Computed values

r2SCAN+rVV10 gives Be substituting for Ge (Be_Ge) in cristobalite-like GeSe2 (I-42d) a closest beryllium–selenium distance, charge state 0 of 2.12 Å, an off-center displacement of Be (charge state 0) of 0.67 Å, a closest beryllium–selenium distance, charge state -1 of 2.18 Å, an off-center displacement of Be (charge state -1) of 0.27 Å, a closest beryllium–selenium distance, charge state -2 of 2.21 Å and an off-center displacement of Be (charge state -2) of 0.00 Å.